Computed values

1. low-density amorphous InGaZnO$_{4}$ (4.75 g/cm³), O atom (neighbours Ga at 1.83 Å (which has 4 O), Ga at 1.96 Å (5 O), In at 2.10 Å (6 O)), defect-free, quenched sample 6, 1 eV broadening, energy scale calibrated to ZnO's measured peak: r2SCAN with a full core hole (remark: such values missed their lab check; a learned potential made the glass) oxygen K-edge photoabsorption onset (defined by σ reaching 0.25 Mb) 532.20 eV, E$_{centroid}$ (O K-edge XAS, 528–548 eV) 538.65 eV, oxygen K-edge absorption peak energy (1st of 3 peaks) 534.0 eV, position of the 2nd of 3 oxygen K-edge absorption peaks 535.5 eV, O K-edge XAS peak energy E$_{peak}$ (3rd of 3) 539.0 eV